Calculated properties

| Compound | Symmetry | Method | one-dimensional root-mean-square displacement of antimony at 298 K from dispersion-corrected r2SCAN [Å] |
|---|---|---|---|
| Ni₇SbAs₂ | No. 139 | r²SCAN+rVV10, harmonic | 0.0708 |